Relaxed structures from a DFT study of C on O's site in HfO2 (Pca21); at a 4-fold site of O

They can include metastable forms, forms that only their symmetry keeps from distorting, and reference structures, such as a clean host or a free molecule. Many lattices were held, and may come from another functional. Learned potentials proposed many of the starting structures, and made any amorphous part.

A supercell with the defect (1 C, 32 Hf and 63 O atoms, charge +2), relaxed in r2SCAN:
96
Lattice="10.4922 0 0 0 5.0301 10.1176 5.2461 -10.0602 0" pbc="T T T"
Hf 8.043 -6.209 0.019
Hf 13.276 -6.227 0.004
Hf 5.419 -3.85 0.018
Hf 8.028 -1.182 0.002
O 11.827 -5.279 1.2
O 6.629 -0.186 1.24
O 4.011 0.236 1.241
O 6.643 -5.232 1.278
O 4.015 -4.847 1.347
O 9.245 -4.827 1.276
O 1.388 -0.196 1.267
O 9.252 0.207 1.261
O 3.318 -2.112 1.739
O 5.957 -7.923 1.809
O 11.193 -7.904 1.824
O 8.571 -7.191 1.836
O 13.82 -7.198 1.828
O 11.132 -2.853 1.807
O 5.948 -2.844 1.787
O 8.539 -2.135 1.859
Hf 12.876 -3.808 2.311
Hf 5.081 -1.134 2.434
Hf 5.137 -6.267 2.469
Hf 10.319 -6.201 2.53
Hf 10.306 -1.144 2.52
Hf 2.466 1.155 2.517
Hf 7.688 1.162 2.514
Hf 7.665 -3.837 2.561
O 6.351 -5.163 3.806
O 11.816 -5.206 3.763
O 9.082 -4.845 3.802
O 1.231 -0.197 3.813
O 6.447 -0.234 3.781
O 3.859 0.157 3.801
O 9.108 0.229 3.797
C 3.572 -3.535 4.106
O 4.433 -2.328 4.172
O 7.135 -7.868 4.317
O 14.994 -7.022 4.326
O 9.807 -7.194 4.359
O 12.699 -2.96 4.416
O 7.173 -2.848 4.385
O 9.886 -2.168 4.358
O 7.181 2.116 4.368
Hf 8.046 -6.208 5.073
Hf 10.666 -3.904 5.067
Hf 8.069 -1.168 5.056
Hf 2.764 -1.041 5.13
Hf 5.427 1.158 5.052
Hf 10.643 1.224 5.053
Hf 13.233 -6.293 5.17
Hf 5.468 -3.87 5.237
O 11.895 -5.215 6.333
O 9.313 -4.837 6.315
O 6.637 -0.229 6.318
O 11.882 -0.13 6.316
O 4.013 0.2 6.334
O 9.279 0.197 6.319
O 6.701 -5.227 6.361
O 14.542 -4.952 6.374
O 11.24 -2.836 6.82
O 3.378 -2.184 6.824
O 8.583 -2.166 6.865
O 0.697 2.178 6.858
O 5.955 2.155 6.854
O 8.556 2.809 6.893
O 3.322 2.873 6.878
O 5.961 -2.867 6.973
Hf 10.333 -6.219 7.598
Hf 15.58 -6.231 7.639
Hf 12.964 -3.862 7.586
Hf 7.74 -3.844 7.621
Hf 5.072 -1.157 7.632
Hf 10.323 -1.177 7.576
Hf 7.678 1.121 7.599
Hf 2.444 1.202 7.633
O 11.725 -5.223 8.841
O 9.116 -4.834 8.842
O 11.707 -0.19 8.82
O 6.476 -5.232 8.858
O 14.338 -4.834 8.866
O 6.466 -0.203 8.872
O 3.836 0.191 8.885
O 9.082 0.182 8.852
O 7.186 -2.887 9.443
O 12.416 -2.861 9.375
O 4.549 -2.16 9.429
O 9.792 -2.161 9.388
O 1.899 2.154 9.437
O 7.15 2.155 9.4
O 4.532 2.857 9.387
O 9.769 2.859 9.423
Hf 5.411 -3.883 10.097
Hf 10.67 -3.844 10.096
Hf 10.607 1.133 10.092
Hf 2.786 3.881 10.087

A supercell with the defect (1 C, 32 Hf and 63 O atoms, charge +2), relaxed in HSE06:
96
Lattice="10.4922 0 0 0 5.0301 10.1176 5.2461 -10.0602 0" pbc="T T T"
Hf 8.042 -6.214 0.027
Hf 13.275 -6.233 0.011
Hf 5.417 -3.844 0.024
Hf 8.026 -1.185 0.011
O 11.838 -5.269 1.201
O 6.638 -0.178 1.247
O 4.021 0.226 1.247
O 6.65 -5.223 1.281
O 9.256 -4.839 1.28
O 1.399 -0.186 1.272
O 9.261 0.196 1.267
O 4.021 -4.854 1.353
O 3.33 -2.123 1.725
O 5.967 -7.912 1.799
O 11.204 -7.892 1.811
O 8.581 -7.203 1.823
O 13.831 -7.21 1.812
O 5.956 -2.833 1.775
O 11.146 -2.841 1.796
O 8.548 -2.147 1.849
Hf 12.88 -3.805 2.316
Hf 5.082 -1.136 2.442
Hf 5.14 -6.269 2.472
Hf 10.319 -6.204 2.536
Hf 10.306 -1.15 2.527
Hf 2.466 1.158 2.524
Hf 7.689 1.167 2.521
Hf 7.662 -3.834 2.571
O 6.334 -5.151 3.804
O 11.799 -5.193 3.767
O 9.067 -4.857 3.806
O 1.223 -0.19 3.819
O 6.437 -0.221 3.784
O 3.849 0.148 3.805
O 9.099 0.22 3.803
C 3.563 -3.525 4.112
O 4.428 -2.34 4.165
O 7.124 -7.856 4.305
O 9.798 -7.206 4.347
O 14.983 -7.028 4.315
O 9.881 -2.181 4.346
O 12.709 -2.951 4.408
O 7.165 -2.836 4.374
O 7.172 2.13 4.356
Hf 8.048 -6.215 5.082
Hf 10.665 -3.905 5.077
Hf 8.069 -1.172 5.064
Hf 2.765 -1.04 5.142
Hf 5.429 1.163 5.059
Hf 10.644 1.225 5.06
Hf 13.235 -6.299 5.183
Hf 5.462 -3.869 5.239
O 11.909 -5.204 6.338
O 9.327 -4.85 6.319
O 6.651 -0.217 6.322
O 11.895 -0.117 6.319
O 4.026 0.189 6.336
O 9.293 0.186 6.324
O 6.714 -5.211 6.36
O 14.556 -4.964 6.38
O 11.25 -2.824 6.808
O 3.385 -2.191 6.818
O 0.706 2.191 6.845
O 5.966 2.169 6.842
O 8.593 -2.178 6.854
O 8.565 2.796 6.88
O 3.331 2.862 6.868
O 5.968 -2.855 6.959
Hf 10.334 -6.223 7.607
Hf 15.581 -6.235 7.648
Hf 12.964 -3.856 7.594
Hf 7.737 -3.839 7.628
Hf 5.073 -1.163 7.639
Hf 10.322 -1.182 7.584
Hf 7.677 1.124 7.609
Hf 2.444 1.207 7.643
O 11.713 -5.211 8.847
O 9.103 -4.843 8.845
O 11.691 -0.176 8.821
O 6.464 -5.222 8.862
O 14.327 -4.844 8.872
O 6.452 -0.19 8.875
O 3.822 0.181 8.889
O 9.069 0.172 8.858
O 7.174 -2.876 9.43
O 12.405 -2.849 9.363
O 4.54 -2.172 9.417
O 9.782 -2.173 9.377
O 1.886 2.169 9.421
O 7.137 2.166 9.389
O 4.52 2.845 9.374
O 9.755 2.847 9.412
Hf 5.408 -3.88 10.106
Hf 10.668 -3.841 10.104
Hf 10.605 1.135 10.1
Hf 2.783 3.88 10.093

A supercell with the defect (1 C, 32 Hf and 63 O atoms, charge +2), relaxed in PBEsol:
96
Lattice="10.4922 0 0 0 5.0301 10.1176 5.2461 -10.0602 0" pbc="T T T"
Hf 8.043 -6.209 0.017
Hf 13.278 -6.225 0.001
Hf 5.421 -3.85 0.014
Hf 8.028 -1.182 0.001
O 11.824 -5.284 1.204
O 6.629 -0.187 1.244
O 4.009 0.236 1.245
O 6.642 -5.231 1.283
O 4.013 -4.845 1.344
O 9.243 -4.826 1.281
O 1.387 -0.198 1.274
O 9.251 0.21 1.266
O 3.32 -2.114 1.742
O 5.957 -7.922 1.807
O 11.193 -7.906 1.822
O 8.571 -7.191 1.834
O 13.82 -7.195 1.828
O 11.129 -2.854 1.802
O 5.948 -2.845 1.784
O 8.539 -2.132 1.857
Hf 12.872 -3.813 2.307
Hf 5.08 -1.133 2.432
Hf 5.136 -6.263 2.468
Hf 10.315 -6.201 2.528
Hf 10.305 -1.144 2.519
Hf 2.464 1.153 2.517
Hf 7.687 1.162 2.513
Hf 7.663 -3.836 2.56
O 6.359 -5.168 3.813
O 11.813 -5.203 3.766
O 9.082 -4.842 3.806
O 1.23 -0.197 3.819
O 6.448 -0.233 3.785
O 3.863 0.154 3.804
O 9.108 0.231 3.802
C 3.564 -3.534 4.115
O 4.427 -2.34 4.165
O 7.138 -7.872 4.317
O 15.001 -7.021 4.326
O 9.805 -7.192 4.358
O 12.706 -2.965 4.414
O 7.17 -2.847 4.381
O 9.886 -2.167 4.356
O 7.181 2.121 4.366
Hf 5.43 1.16 5.05
Hf 8.044 -6.205 5.069
Hf 10.665 -3.907 5.065
Hf 8.071 -1.168 5.054
Hf 2.763 -1.036 5.132
Hf 10.643 1.225 5.051
Hf 13.24 -6.282 5.16
Hf 5.47 -3.873 5.238
O 11.893 -5.216 6.336
O 9.311 -4.836 6.319
O 6.636 -0.231 6.321
O 11.878 -0.129 6.321
O 4.011 0.204 6.337
O 9.278 0.198 6.324
O 6.698 -5.231 6.37
O 14.539 -4.948 6.382
O 11.242 -2.836 6.817
O 3.379 -2.183 6.818
O 8.584 -2.166 6.862
O 0.696 2.175 6.857
O 5.953 2.151 6.855
O 8.555 2.813 6.886
O 3.32 2.877 6.877
O 5.962 -2.868 6.972
Hf 10.332 -6.219 7.595
Hf 15.579 -6.231 7.639
Hf 12.963 -3.863 7.583
Hf 7.739 -3.846 7.621
Hf 5.072 -1.155 7.628
Hf 10.321 -1.177 7.574
Hf 7.678 1.122 7.595
Hf 2.443 1.203 7.632
O 11.725 -5.224 8.845
O 9.118 -4.834 8.847
O 11.709 -0.193 8.825
O 6.476 -5.234 8.865
O 14.338 -4.834 8.872
O 6.468 -0.205 8.876
O 3.838 0.192 8.886
O 9.082 0.182 8.856
O 7.185 -2.889 9.442
O 12.416 -2.862 9.372
O 4.548 -2.16 9.425
O 9.79 -2.16 9.386
O 1.899 2.151 9.438
O 7.15 2.154 9.396
O 4.53 2.858 9.386
O 9.768 2.859 9.422
Hf 5.411 -3.883 10.096
Hf 10.672 -3.845 10.094
Hf 10.608 1.131 10.09
Hf 2.788 3.881 10.087

A supercell with the defect (1 C, 32 Hf and 63 O atoms, charge +2), relaxed in RPBE:
96
Lattice="10.4922 0 0 0 5.0301 10.1176 5.2461 -10.0602 0" pbc="T T T"
Hf 8.044 -6.206 0.007
Hf 5.425 -3.853 0.004
O 11.811 -5.298 1.195
O 6.619 -0.197 1.231
O 3.997 0.251 1.233
O 6.631 -5.243 1.271
O 4.008 -4.832 1.336
O 9.229 -4.81 1.269
O 1.374 -0.21 1.261
O 9.238 0.227 1.254
O 5.938 -7.939 1.832
O 11.174 -7.925 1.847
O 5.935 -2.86 1.8
O 11.11 -2.875 1.831
O 3.298 -2.091 1.762
O 8.553 -7.172 1.859
O 13.797 -7.17 1.859
O 8.523 -2.112 1.878
Hf 12.876 -3.813 2.299
Hf 5.079 -1.133 2.423
Hf 5.131 -6.26 2.463
Hf 10.318 -6.2 2.52
Hf 7.668 -3.838 2.547
Hf 10.305 -1.141 2.51
Hf 2.465 1.151 2.51
Hf 7.687 1.161 2.507
O 6.38 -5.184 3.802
O 11.839 -5.221 3.752
O 9.102 -4.826 3.793
O 6.461 -0.251 3.776
O 1.244 -0.213 3.805
O 3.876 0.164 3.796
O 9.123 0.245 3.79
C 3.579 -3.55 4.095
O 4.436 -2.334 4.178
O 7.158 -7.892 4.341
O 15.021 -7.003 4.346
O 9.826 -7.171 4.381
O 12.707 -2.987 4.442
O 7.186 -2.867 4.4
O 9.9 -2.149 4.378
O 7.201 2.1 4.392
Hf 8.07 -1.167 5.044
Hf 5.429 1.157 5.045
Hf 10.642 1.225 5.043
Hf 13.239 -6.269 5.136
Hf 8.045 -6.202 5.057
Hf 10.665 -3.907 5.052
Hf 2.762 -1.042 5.12
Hf 5.475 -3.883 5.225
O 11.874 -5.235 6.322
O 9.292 -4.819 6.307
O 6.619 -0.249 6.309
O 11.864 -0.148 6.309
O 3.997 0.215 6.326
O 9.262 0.213 6.31
O 6.681 -5.254 6.36
O 14.52 -4.93 6.366
O 11.223 -2.856 6.838
O 3.361 -2.164 6.844
O 8.565 -2.147 6.885
O 5.93 2.126 6.882
O 0.678 2.154 6.882
O 8.537 2.835 6.903
O 3.304 2.893 6.896
O 5.941 -2.889 6.987
Hf 10.331 -6.218 7.585
Hf 15.572 -6.228 7.626
Hf 7.739 -3.85 7.61
Hf 12.96 -3.866 7.574
Hf 5.073 -1.154 7.622
Hf 10.321 -1.174 7.566
Hf 7.679 1.123 7.582
Hf 2.445 1.198 7.622
O 11.74 -5.238 8.832
O 9.133 -4.819 8.834
O 11.727 -0.21 8.815
O 9.097 0.197 8.841
O 6.489 -5.247 8.85
O 14.352 -4.819 8.858
O 6.485 -0.22 8.865
O 3.854 0.207 8.876
O 12.436 -2.88 9.394
O 9.81 -2.141 9.408
O 7.172 2.137 9.415
O 4.55 2.878 9.408
O 9.79 2.88 9.442
O 7.204 -2.907 9.46
O 4.568 -2.139 9.454
O 1.921 2.129 9.465
Hf 5.414 -3.885 10.088
Hf 10.673 -3.846 10.086
Hf 13.279 -1.191 10.111
Hf 10.61 1.131 10.083
Hf 2.789 3.883 10.078
Hf 8.029 3.852 10.109
